First-principles data

tetragonal ferric antimonate [I41md], transition: Néel
functional: r2SCAN linear response, mean field
mean-field Néel temperature T_N from linear-response theory: 482 K

RbCoO2 [I-42d], transition: Néel
functional: r2SCAN linear response, mean field
mean-field Néel temperature T_N from linear-response theory: 1199 K